Benchmark for H3PO3 (Pna21)

Formation energy: experiment: -964.4 kJ/mol, or -1.428 eV/atom (formation enthalpy, 298 K); -964 kJ/mol, or -1.43 eV/atom (formation enthalpy, 298 K) | calculated: r2SCAN+rVV10 -1.406 eV/atom